{"compound": "LaNbS4", "space_group": "#88", "method": "PBEsol", "calculated E_g^dir [eV]": 1.234}